DFT results

Within r2SCAN and r2SCAN+rVV10, In3AsS3 (Cm) (remark: signs depend on the cell's orientation) is found to have a 42 component of the linear electro-optic tensor r of 6.71 pm/V, a 11 component of the linear electro-optic tensor r of -3.69 pm/V, a 23 component of the linear electro-optic tensor r of 2.67 pm/V, a 62 component of the linear electro-optic tensor r of -2.00 pm/V, a 53 component of the linear electro-optic tensor r of 1.89 pm/V and a 51 component of the linear electro-optic tensor r of -1.73 pm/V.

Within HSE06 + SOC, electrons in AgGa5Se4S4 (P-42m) is found to have a Seebeck coefficient S at T = 600 K and doping concentration 1e+18 cm⁻³ of -392 μV K⁻¹, a Seebeck coefficient S at T = 600 K and doping concentration 1e+19 cm⁻³ of -206 μV K⁻¹ and a Seebeck coefficient S at T = 600 K and doping concentration 1e+20 cm⁻³ of -96 μV K⁻¹.

Electrons in Hg2CdTe3 (Cc) was studied in HSE06 + SOC, where its Seebeck coefficient S at T = 900 K and doping concentration 1e+18 cm⁻³ equals -118 μV K⁻¹ and its Seebeck coefficient S at T = 900 K and doping concentration 1e+19 cm⁻³ equals -103 μV K⁻¹.

Within r²SCAN, Ba3IrO6 (P4/mnc) is found to have a ΔE_hull of 17 meV/atom, a cohesive energy of 5.24 eV per atom, a ρ_calc of 6.92 g/cm^3 and a ΔHf (incl. SOC) of -2.217 eV per atom.

magnesium vanadium oxide (Mg2VO4) (I41/amd, tetragonal) was studied in r2SCAN+U, where its formation energy from the elements equals -2.79 eV per atom.

Within HSE06 + SOC, free carriers (electrons) in stannite-type Cu2CdSnTe4 is found to have a Seebeck coefficient S at room temperature and doping concentration 1e+18 cm⁻³ of -371 μV K⁻¹, a Seebeck coefficient S at room temperature and doping concentration 1e+19 cm⁻³ of -183 μV K⁻¹ and a Seebeck coefficient S at room temperature and doping concentration 1e+20 cm⁻³ of -57 μV K⁻¹.

SrZnGe2O6 (C2/c) was studied in r²SCAN, where its ΔE_hull equals 67 meV/atom, its cohesive energy equals 4.89 eV per atom and its ρ_calc equals 4.53 g/cm^3.

A15 V3Ir (Pm-3n, cubic) was studied in r²SCAN, where its max. phonon frequency equals 350 1/cm, its phonon band centre equals 221 1/cm, its Debye temperature from the first moment of the phonon density of states equals 424 K, its largest phonon band gap equals 13 1/cm, its zero-point energy equals 41.1 meV/atom and its cv at 298 K equals 0.261 J/g·K. In experiments on it, the Debye temperature is 445 K (A15).

Electrons in CuAu-ordered Ga2AsP (P-4m2) was studied in r2SCAN + SOC, where its Seebeck coefficient S at room temperature and doping concentration 1e+18 cm⁻³ equals -420 μV K⁻¹, its Seebeck coefficient S at room temperature and doping concentration 1e+19 cm⁻³ equals -240 μV K⁻¹, its Seebeck coefficient S at room temperature and doping concentration 1e+20 cm⁻³ equals -134 μV K⁻¹ and its Seebeck coefficient S at room temperature and doping concentration 1e+21 cm⁻³ equals -46 μV K⁻¹.

scandium chromite (Pnma, orthorhombic) (temp. 300 K) was studied in r2SCAN+U, where its phonon frequency below which 50% of the heat is carried for a grain size of 100 nm equals 122 1/cm and its phonon frequency below which 90% of the heat is carried for a grain size of 100 nm equals 376 1/cm.

Holes in rhombohedral YOF (R-3m) was studied in r2SCAN + SOC, where its Seebeck coefficient S at T = 600 K and doping concentration 1e+18 cm⁻³ equals 788 μV K⁻¹, its Seebeck coefficient S at T = 600 K and doping concentration 1e+19 cm⁻³ equals 590 μV K⁻¹, its Seebeck coefficient S at T = 600 K and doping concentration 1e+20 cm⁻³ equals 392 μV K⁻¹ and its Seebeck coefficient S at T = 600 K and doping concentration 1e+21 cm⁻³ equals 195 μV K⁻¹.

the Ba-In compound BaIn2 (Imma, orthorhombic) was studied in HSE06 + SOC, where its Seebeck coefficient Sc of the undoped material at room temperature equals 15 μV K⁻¹, its Seebeck coefficient Sc of the undoped material at 600 K equals 25 μV K⁻¹ and its Seebeck coefficient Sc of the undoped material at 900 K equals 30 μV K⁻¹.